{"formula": "V_O + 2 H near the a-HfO₂/a-SiO₂ interface", "case": "0.3 Å into the amorphous HfO2 from interface 1", "xc": "r2SCAN meta-GGA", "remark": "one site in one model; a metastable level in HSE06; the glass itself may hold the carrier; the same calculation in HSE06 missed its lab check", "transition level above valence band of amorphous HfO2 (+2/+1) [eV]": 3.59, "transition level above valence band of amorphous HfO2 (+1/0) [eV]": 0.53, "transition level above valence band of amorphous HfO2 (0/-1) [eV]": 4.07}